Simulation summary

| Formula | System | Functional | Remark | ΔG°(25 °C) [kJ/mol] |
|---|---|---|---|---|
| the aqueous conversion of [Mn(H2PO4)2(H2O)4] (octahedral, sextet, ligand bound by 2 phosphoryl O, protonated at phosphoryl O ×4) to [Mn(H2PO4)2(H2O)3] (trigonal bipyramidal, sextet, ligand bound by 2 phosphoryl O, protonated at phosphoryl O ×4) | balanced by liquid water; ligand, in any protonation state: phosphate | ωB97M-V/SMD//B3LYP-D4 with no outer waters | not checked against measurements | 17.0 |